Computed values

crystal & case & method & remark & estimated outward kinetic energy E_k retained by HfO(NH2)(OH) after ejection by a recoil of 15.46 eV [eV] & estimated outward kinetic energy E_k retained by HfO(NH2)(OH) after ejection by a recoil of 17.29 eV [eV] & estimated outward kinetic energy E_k retained by HfO(NH2)(OH) after ejection by a recoil of 28.81 eV [eV] \\
\hline
aminated monoclinic HfO2(001) with 3.8 bridging NH2 and 3.8 bridging OH per nm² & recoil ejection of Hf(NH2) from the surface, whole Hf(NH2) group kicked away from the surface along its normal, ligands shared with neighbours included, 5 Hf-O and 1 N-Hf surface bonds, Hf 2.15 Å below the topmost atom, 1.06 nm² slab cell at 0 K & r²SCAN molecular dynamics & not checked against measurements & 1.59 & 4.00 & 14.85 \\